PBE0-D3(BJ)/SMD//B3LYP-D4 gives the aqueous cleavage of the Si-O bond of Si(OH)3-OH by HF with HCl (explicit solvation by 3 extra waters, 1 molar etchant in preassociated form, associative channel) (remark: this method missed its lab check; the change with temperature is unreliable) a lg(k/s⁻¹) per bond from Eyring theory at 80 °C and c(preassociated etchant) = 1 mol/L of 2.5.
DFT (r2SCAN) predicts that Ru in No. 194 (stretched equally in all directions within (10-10), thickness unconstrained) (remark: past the first instability in r2SCAN) has a Ru–Ru distance for the most elongated neighbor pair under 6% biaxial strain of 2.866 angstrom, a Ru–Ru distance for the most elongated neighbor pair under 8% biaxial strain of 2.921 angstrom, a Ru–Ru distance for the most elongated neighbor pair under 10% biaxial strain of 2.975 angstrom, a Ru–Ru distance for the most elongated neighbor pair under 12% biaxial strain of 3.029 angstrom, a Ru–Ru distance for the most elongated neighbor pair under 13% biaxial strain of 3.056 angstrom and a Ru–Ru distance for the most elongated neighbor pair under 14% biaxial strain of 3.083 angstrom.
PBEsol on HSE06 geometries gives Al on Si's site next to interstitial O in beta-Si3N4 in P63/m (charge 0, spin 1/2, about C1 symmetry, nucleus: Si with 4 N at 1.72 to 1.74 Å, 3.07 Å from the atom with the most spin) (remark: the isotropic part lacks core polarization) an isotropic hyperfine constant a(²⁹Si) of 8.18 MHz and an axial spin-dipolar term b of the ²⁹Si A-tensor (A∥ = a_iso + 2b) of -0.30 MHz.
r²SCAN+rVV10 predicts that the reaction Ru(PhEt)(Et-chd) → Ru(PhEt)* + Et-chd (Ru(PhEt)(Et-chd) = (1-ethyl-1,4-cyclohexadiene)(ethylbenzene)ruthenium) on native oxide of tungsten, modeled as amorphous WO3 with 4.1 OH per nm² (1.46 nm² supercell) (remark: this method missed its lab check on barriers; a lower path may exist; an electron probably moves on adsorption; crowded by its periodic images; from a constrained structure, not a true saddle; may be too low, as electrons probably enter the slab's coarsely sampled conduction band; one patch of a glass that a learned potential made; the adsorbed molecule is an ion) has a barrier height measured from the adsorbed state of 1.07 eV.
DFT (r2SCAN) predicts that an In atom (bonded to 6 O at 2.09 to 2.40 Å) in amorphous mixed oxide of indium, gallium and zinc in the atomic proportions 2:1:1 (pristine, quenched model 3) (remark: such values missed their lab check, which had only other elements; a learned potential made the glass) has an indium-115 quadrupolar coupling C_Q of 245 MHz and a η (EFG) of 0.33.
PBE0-D3(BJ) predicts that the gas-phase reaction P(NiPr2)3 → P(NHiPr)(NiPr2)2 + propene has a magnitude of the imaginary frequency at the transition state of 562 cm⁻¹, a length of the C-H bond being cleaved at the first-order saddle point of 1.741 angstrom, a length of the N-C bond being cleaved at the first-order saddle point of 1.578 angstrom and a r‡(N···H), forming of 1.108 angstrom.
LAK on r²SCAN geometries predicts that an O atom (bonded to 2 Ga and 1 Zn; 3.04 Å from the defect) at an O vacancy holding two H (charge +2; as one H on metal and a hydroxyl; the missing O was bonded to 3 In and 1 Zn; nearest metals In at 2.0 Å, In at 2.3 Å, In at 2.4 Å, Zn at 2.4 Å and Zn at 3.0 Å) in amorphous InGaZnO4 (remark: such values missed their lab check; a learned potential made the glass) has a C_Q (e²qQ/h) of ¹⁷O of 3.98 MHz.
HSE06 on r²SCAN geometries gives a single K impurity in phosphosilicate glass at 1 P : 8 Si (charge state +1, averaged over cells) (remark: not checked against measurements; the glass is a bond-switching model) a migration barrier over 10 Å from the lowest-energy site of 1.10 eV.